Relaxed structures from a DFT study of an O vacancy near the interface of amorphous SiO2 on β-Ga2O3(010)

They can include metastable forms and reference structures, such as a clean host or a free molecule. Learned potentials proposed many of the starting structures, and made any amorphous part.

A periodic cell (Ga128O351Si80), relaxed in HSE06:
559
Lattice="9.5114 11.2917 0 -14.9839 11.2917 0 0 0 24.9266" pbc="T T T"
O 1.214 3.097 0.117
O -1.523 14.399 0.115
O -2.3 2.737 0.425
O -3.476 5.142 0.368
O -5.043 14.028 0.437
O -6.232 16.427 0.353
Ga -5.519 5.085 0.54
Ga -2.477 6.752 0.502
O -4.625 10.506 0.523
O 7.603 10.514 0.515
Ga -8.259 16.388 0.541
Ga -5.214 18.037 0.484
Ga 0.223 4.538 0.573
Ga -2.519 15.836 0.576
Ga -10.876 12.181 0.69
Ga 1.374 12.197 0.677
O -7.648 7.04 0.792
O 4.6 7.035 0.794
O -3.845 8.081 0.788
O -8.241 9.625 0.817
O 4 9.621 0.796
O -8.866 12.642 0.837
O 3.382 12.662 0.818
O -9.732 15.464 0.794
O 2.508 15.471 0.793
O -6.58 19.378 0.784
O 1.131 6.09 0.9
O 0.581 8.762 0.947
O -1.612 17.388 0.902
Ga -6.66 10.398 1.001
Ga 5.575 10.409 0.974
Ga -14.417 11.243 1.03
Ga -2.158 11.233 1.013
O -12.772 11.962 1.034
O -0.52 11.966 1.024
O -2.278 20.058 0.962
Ga 2.886 6.408 1.225
Ga 0.144 17.713 1.224
O -1.503 6.833 2.066
O -4.255 18.108 2.06
O -0.722 4.143 2.17
Ga 0.416 7.456 2.211
Ga -9.327 9.559 2.239
Ga 2.901 9.55 2.209
O -2.241 9.807 2.196
O -3.459 15.431 2.173
Ga -2.336 18.748 2.221
O -4.985 21.106 2.208
O -0.001 1.204 2.325
O -5.327 5.903 2.283
O 1.791 10.969 2.346
O -2.737 12.482 2.315
Ga -10.53 15.123 2.318
Ga 1.712 15.133 2.319
O -8.063 17.197 2.285
Ga -2.498 3.425 2.389
Ga -6.586 7.222 2.402
Ga 5.662 7.226 2.403
O -5.911 8.947 2.37
O 6.336 8.949 2.364
O -10.464 10.954 2.369
Ga -7.892 12.842 2.419
Ga 4.356 12.85 2.401
O -11.205 13.416 2.387
O 1.039 13.426 2.378
O -7.149 14.529 2.386
O 5.102 14.536 2.379
Ga -5.236 14.712 2.394
O 3.163 5.141 2.518
O -9.825 7.736 2.498
O 2.439 7.72 2.506
Ga -3.984 9.095 2.498
O -6.628 11.499 2.52
O 5.619 11.505 2.493
Ga -13.096 13.066 2.488
Ga -0.854 13.068 2.475
O 0.425 16.447 2.519
Ga -6.721 20.384 2.496
Ga 0.275 4.317 3.74
O -3.006 4.841 3.738
Ga -2.369 6.584 3.712
Ga -1.092 9.948 3.716
Ga -2.464 15.611 3.742
O -5.745 16.125 3.742
Ga -5.111 17.869 3.71
Ga -3.832 21.238 3.73
Ga -1.021 0.907 3.794
O -2.228 2.281 3.828
Ga -5.013 4.589 3.765
O 0.864 6.069 3.839
O 0.031 8.518 3.778
O 3.952 9.654 3.823
Ga -3.754 12.195 3.788
O -4.963 13.567 3.831
O -1.216 14.275 3.846
Ga -7.75 15.876 3.765
O -1.874 17.363 3.844
O -2.719 19.802 3.794
O 1.525 2.984 3.855
O 4.727 6.944 3.929
O -7.527 6.952 3.929
O -3.643 7.903 3.863
O -8.294 9.653 3.854
Ga 5.772 10.226 3.924
O -4.43 10.452 3.878
O 7.818 10.455 3.871
O -12.714 11.7 3.907
O -0.466 11.702 3.893
Ga -10.686 11.979 3.896
Ga 1.564 11.987 3.876
O -8.872 12.611 3.936
O 3.377 12.622 3.916
O -9.572 15.291 3.901
O 2.673 15.299 3.899
O -6.377 19.195 3.863
Ga 2.87 6.34 4.012
Ga -6.473 10.226 3.955
Ga 0.127 17.637 4.016
O -0.701 4.064 5.282
O -5.243 5.717 5.349
O -1.462 6.744 5.304
Ga 0.365 7.367 5.347
Ga 2.97 9.401 5.343
O -2.059 9.722 5.305
O -2.789 12.39 5.346
Ga -0.959 13.011 5.349
O 5.016 14.5 5.345
O -3.438 15.351 5.285
O -7.973 17.002 5.35
O -4.203 18.026 5.304
O -4.791 21.018 5.326
O -0.055 1.103 5.353
Ga -2.532 3.458 5.351
Ga -6.483 7.063 5.444
Ga 5.775 7.06 5.439
O -9.909 7.641 5.418
O 2.345 7.639 5.407
O -5.909 8.849 5.384
O 6.342 8.848 5.367
Ga -3.901 9.114 5.394
Ga -9.28 9.402 5.374
O -10.518 10.753 5.412
O 1.734 10.755 5.385
O 5.588 11.367 5.437
Ga 4.391 12.755 5.431
Ga -13.209 13.009 5.362
O -11.23 13.284 5.395
O 1.02 13.288 5.379
O -7.233 14.49 5.356
Ga -5.268 14.741 5.357
Ga -10.593 15.048 5.43
Ga 1.653 15.054 5.427
Ga -2.381 18.658 5.364
Ga -6.631 20.409 5.388
O 3.149 5.118 5.457
O -6.664 11.364 5.471
Ga -7.864 12.749 5.457
O 0.411 16.417 5.461
O -2.281 2.211 6.807
O 1.529 2.885 6.842
Ga 0.314 4.252 6.8
O -3.027 4.737 6.812
Ga -2.476 6.512 6.83
O -3.677 7.899 6.844
O -5.017 13.495 6.813
O -1.203 14.179 6.829
Ga -2.422 15.544 6.802
O -5.764 16.019 6.817
Ga -5.217 17.795 6.829
O -6.407 19.19 6.836
Ga -1.059 0.861 6.869
Ga -5.03 4.498 6.862
O 0.893 6.004 6.886
O 0.112 8.484 6.904
O -8.314 9.559 6.937
O 3.94 9.556 6.903
Ga -1.067 9.878 6.858
Ga -6.459 10.125 6.929
Ga 5.793 10.121 6.887
O -4.426 10.4 6.888
O 7.827 10.402 6.872
O -12.706 11.655 6.918
O -0.452 11.655 6.892
Ga -10.734 11.907 6.939
Ga 1.522 11.913 6.91
Ga -3.792 12.15 6.862
O -8.918 12.499 6.943
O 3.336 12.506 6.914
Ga -7.765 15.781 6.863
O -1.846 17.297 6.894
O -2.636 19.772 6.926
Ga -3.811 21.17 6.895
Ga 2.91 6.27 6.982
O -7.482 6.862 6.969
O 4.776 6.851 6.96
O -9.615 15.206 6.985
O 2.631 15.218 6.981
Ga 0.162 17.568 6.991
Ga -2.507 3.332 8.314
O -0.677 3.96 8.308
Ga -13.23 12.983 8.307
Ga -0.966 12.979 8.287
O -7.248 14.367 8.332
O 4.996 14.376 8.316
Ga -5.244 14.619 8.321
O -3.415 15.241 8.307
Ga -6.659 20.376 8.34
O -0.033 0.979 8.392
O -5.163 5.676 8.388
O -1.503 6.638 8.391
Ga 0.347 7.234 8.427
O -9.93 7.593 8.441
O 2.337 7.581 8.416
O -5.943 8.814 8.408
O 6.313 8.808 8.371
Ga -3.928 9.081 8.357
Ga 2.928 9.349 8.439
O -2.068 9.626 8.389
O -6.711 11.321 8.44
O 5.547 11.329 8.386
O -2.759 12.27 8.38
O -7.89 16.962 8.386
O -4.242 17.913 8.386
O -4.808 20.92 8.43
O 3.138 5.07 8.469
Ga -6.441 6.999 8.509
Ga 5.817 6.994 8.498
Ga -9.322 9.357 8.477
O -10.545 10.735 8.504
O 1.717 10.735 8.466
Ga -7.957 12.66 8.498
Ga 4.301 12.666 8.464
O -11.255 13.277 8.496
O 1.008 13.282 8.465
O 0.401 16.378 8.48
Ga -2.408 18.534 8.454
Ga -10.55 15.063 8.616
Ga 1.693 15.072 8.61
O -2.937 4.56 9.744
O -6.474 19.081 9.746
O -2.155 2.093 9.813
O 1.402 2.725 9.846
Ga 0.276 4.167 9.843
O -3.751 7.791 9.766
Ga 5.77 10.122 9.807
O 7.79 10.353 9.842
O -4.89 13.376 9.821
O -1.312 14.04 9.812
Ga -2.466 15.458 9.842
O -5.661 15.849 9.76
Ga -4.89 4.351 9.873
O 0.891 5.886 9.92
Ga -2.55 6.382 9.881
Ga -1.09 9.69 9.945
Ga -6.48 10.123 9.878
O -4.453 10.348 9.868
Ga -3.725 12.015 9.931
Ga -7.613 15.646 9.878
O -1.862 17.178 9.929
Ga -5.271 17.675 9.891
Ga 2.883 6.28 9.976
O -7.474 6.878 10.004
O 4.778 6.859 9.986
O -0.063 8.218 10.017
O -8.348 9.602 10.011
O 3.914 9.598 9.961
O -12.753 11.444 10.029
O -0.47 11.461 9.972
Ga -10.83 11.978 9.992
Ga 1.452 11.976 9.956
Ga 8.518 12.02 9.954
O -8.998 12.487 10.019
O 3.272 12.487 9.989
Ga 0.133 17.586 9.992
Ga -3.892 20.979 10.039
O -9.458 15.397 10.073
O 2.776 15.404 10.073
O -2.887 19.482 10.067
O -7.123 14.366 11.221
O 5.121 14.362 11.208
Ga -2.524 3.178 11.283
O 3.481 5.032 11.334
O 2.384 7.547 11.327
O -9.914 7.555 11.337
Ga -4.134 8.717 11.323
Ga -13.274 12.876 11.308
Ga -0.979 12.906 11.258
Ga -5.256 14.452 11.299
O 0.743 16.347 11.347
Ga -6.903 20.009 11.277
O -0.662 3.829 11.422
Ga -6.943 5.735 11.364
O -5.004 5.685 11.403
O 6.258 9.094 11.408
O -2.36 9.562 11.384
O 5.423 11.394 11.431
O -11.43 13.128 11.446
O 0.858 13.151 11.397
O -3.391 15.095 11.427
Ga -9.68 17.012 11.351
O -7.741 16.997 11.393
O -5.948 9.15 11.519
O -6.843 11.401 11.492
Ga 4.246 12.824 11.538
O -5.192 20.883 11.493
O -0.005 0.806 11.644
Ga 0.585 7.156 11.64
Ga -9.249 9.215 11.615
Ga 3.072 9.201 11.586
O -2.683 12.091 11.583
Ga -8.011 12.835 11.558
O -2.387 6.169 11.68
O -5.139 17.489 11.697
Ga -2.194 18.433 11.672
O 1.614 10.358 11.821
O -10.734 10.343 11.87
Ga -11.57 14.783 12.196
Ga 0.704 14.79 12.177
Si -3.812 6.204 12.479
Si 5.596 10.144 12.494
Si -2.264 10.748 12.485
O -1.1 14.426 12.537
Si -6.572 17.538 12.481
O 1.611 3.144 12.562
Si -6.709 10.162 12.583
O -0.064 8.487 12.713
Si -5.177 22.049 12.657
Si 0.281 4.137 12.77
O 0.604 5.678 12.752
O -4.118 7.727 12.847
Si -2.443 15.394 12.776
O -2.147 16.94 12.77
O -6.888 19.066 12.838
O -2.87 19.743 12.757
O -2.423 2.283 12.861
O -0.722 11.05 12.862
O -5.155 13.574 12.889
O -8.119 9.559 12.983
O 4.195 9.575 12.968
Si -11.812 9.906 13.034
Si 0.532 9.933 12.979
O -13.1 11.001 12.991
O -9.086 12.829 12.982
O 3.174 12.819 12.966
O -7.153 6.242 13.124
O 5.1 6.249 13.105
O 6.653 10.588 13.603
O -3.233 10.42 13.686
O -10.383 15.037 13.716
O 1.862 15.024 13.71
O -3.663 5.228 13.758
O -5.833 10.636 13.828
O -6.457 16.598 13.783
O -0.424 3.509 14.07
O -3.116 14.725 14.075
Si -9.24 13.836 14.18
Si 3.002 13.817 14.17
Si -1.69 2.51 14.257
Si -4.452 13.827 14.298
Si -10.414 16.678 14.311
Si 1.825 16.662 14.322
Si 8.041 10.8 14.395
O -11.239 9.949 14.544
O 1.048 9.988 14.508
O -7.885 14.58 14.525
O 4.351 14.563 14.529
Si -4.471 10.856 14.654
O 3.026 5.532 14.793
O 0.284 16.81 14.816
O -1.258 1.048 14.855
Si -3.92 4.196 14.968
O -4.186 12.394 15.024
Si -6.678 15.545 14.977
O -2.669 3.25 15.305
O -5.382 14.674 15.299
O 2.37 13.095 15.44
O -9.861 13.117 15.456
O -6.695 5.414 15.564
O 1.334 7.508 15.598
O -9.426 16.742 15.557
O -1.435 18.761 15.625
O 7.876 9.825 15.678
Si 1.296 9.126 15.846
Si -10.996 9.088 15.881
O -4.555 9.905 15.935
Si 2.38 6.343 16.055
Si -0.388 17.597 16.081
O -4.272 4.956 16.341
O -5.167 7.383 16.394
O 5.267 9.229 16.374
O 2.733 9.575 16.43
O -7.035 16.254 16.373
O -7.852 18.69 16.388
O -9.572 9.529 16.499
Si -5.573 5.856 16.637
Si 6.847 8.961 16.605
O -7.049 9.207 16.593
Si -8.316 17.183 16.646
O 3.661 7.127 16.677
O -8.638 7.081 16.75
Si -5.483 8.902 16.791
O -12.097 9.466 17
O 0.205 9.492 16.982
Si -10.298 13.309 16.982
Si 1.946 13.286 16.971
O 1.708 5.288 17.11
Si 3.914 8.684 17.062
O 0.432 12.745 17.074
O -11.818 12.786 17.072
O -1.073 16.534 17.118
Si -8.424 8.632 17.178
O 2.007 14.843 17.411
O -10.218 14.866 17.425
O -9.353 12.47 17.986
O 2.918 12.468 17.969
O -6.086 5.577 18.149
O 7.012 9.272 18.159
O -8.833 16.912 18.159
O 0.887 1.919 18.336
O -1.869 13.144 18.314
O -1.648 2.11 18.371
O -5.223 9.059 18.358
O -3.416 10.943 18.437
O 8.92 10.974 18.445
O -4.39 13.407 18.386
Si -12.584 12.699 18.489
Si -0.348 12.668 18.483
O -6.938 13.227 18.536
O 5.309 13.294 18.529
Si -12.259 9.68 18.596
Si 0.065 9.68 18.584
Si 1.191 5.504 18.654
O 3.822 8.68 18.689
Si -9.633 15.633 18.742
Si 2.583 15.617 18.727
O -3.222 16.636 18.746
Si -1.614 16.741 18.655
O -0.418 5.421 18.761
O -8.544 8.621 18.796
Si -0.427 1.221 18.921
O 1.727 6.99 18.944
Si -3.193 12.474 18.914
O -12.661 11.183 18.98
O -0.406 11.156 18.994
O -1.13 18.24 18.966
O -3.919 19.965 19.024
O -1.058 8.639 19.06
Si -2.903 2.667 19.213
Si -8.406 13.018 19.181
Si 3.847 13.034 19.171
Si -5.66 13.922 19.229
O -2.753 4.269 19.297
Si -4.348 9.954 19.338
Si 7.89 10.007 19.256
O -5.555 15.526 19.332
O 1.448 9.48 19.391
Si 2.497 8.264 19.543
O -10.92 9.426 19.461
O -11.799 13.634 19.535
O 0.421 13.62 19.524
Si -9.883 8.202 19.616
O -8.799 14.541 19.595
O 3.402 14.534 19.604
O 1.411 16.091 19.722
O 1.705 4.473 19.802
Si -1.609 5.267 19.848
O -1.081 15.725 19.806
O -10.788 16.094 19.761
Si -4.4 16.529 19.851
O -2.356 6.659 20.097
O -5.141 17.927 20.067
O -6.328 20.195 20.12
Si -2.05 8.22 20.243
O -3.451 8.976 20.221
Si -4.895 19.498 20.199
Si 3.069 3.762 20.316
O -5.281 10.805 20.341
O 6.978 10.863 20.275
Si 0.302 15.041 20.3
O -8.516 12.013 20.427
O 3.753 12.022 20.413
O -3.258 12.407 20.549
O -0.51 1.157 20.553
O 6.621 13.423 20.742
O -5.639 13.378 20.755
O -9.574 7.82 21.136
O 2.808 7.911 21.071
Si -4.75 12.098 21.189
Si 7.502 12.131 21.166
O -0.953 4.831 21.278
O -3.728 16.133 21.285
O -4.245 19.904 21.613
O -1.394 8.596 21.664
Si -9.223 11.671 21.849
Si 3.045 11.707 21.841
O -10.736 12.218 21.841
O 1.521 12.227 21.829
O -11.725 14.698 21.881
O 0.516 14.699 21.864
O -9.014 10.104 22.168
O 3.291 10.155 22.201
Si -9.37 8.576 22.543
Si 2.914 8.619 22.513
Si -1.126 4.208 22.74
O -4.872 11.834 22.728
O 7.366 11.84 22.7
Si -3.877 15.502 22.747
O -0.271 2.843 22.842
Si -11.538 13.297 22.775
Si 0.711 13.303 22.763
O -2.999 14.151 22.837
O -2.717 3.866 22.94
O -5.461 15.134 22.946
O -8.434 12.506 22.98
O 3.816 12.585 22.953
O -13.066 12.75 22.958
O -0.818 12.753 22.953
O -8.144 7.735 23.239
O 4.094 7.742 23.245
Si -1.86 8.713 23.188
Si -4.631 20.009 23.158
O -10.7 8.421 23.448
O 1.547 8.466 23.365
O -3.403 9.299 23.372
O -6.164 20.606 23.368
Si 0.764 2.102 23.843
Si -1.968 13.403 23.839
O -4.661 18.566 23.823
O -1.895 7.271 23.851
O -0.838 9.702 23.949
O -3.578 20.989 23.885
O -0.809 5.014 24.1
O -5.866 6.249 24.062
O -3.57 16.309 24.112
O -8.611 17.543 24.057
Si -6.937 7.418 24.231
Si 5.303 7.42 24.232
O -10.907 13.481 24.216
O 1.338 13.498 24.204
O -6.004 8.792 24.287
O 6.234 8.793 24.289
Si -3.219 3.758 24.445
Si 0.735 9.436 24.436
Ga 7.467 12.253 24.428
Si -7.964 12.872 24.433
Si 4.285 12.905 24.417
O -7.485 14.448 24.401
O 4.771 14.482 24.409
Si -5.973 15.032 24.447
O -0.147 0.875 24.507
Si -11.549 9.421 24.456
O -10.709 10.757 24.485
O 1.554 10.784 24.458
O -2.878 12.176 24.506
Ga -4.776 12.253 24.452
Si -4.435 9.106 24.571
Si -7.182 20.402 24.574
O -6.635 11.96 24.78
O 5.603 11.975 24.751
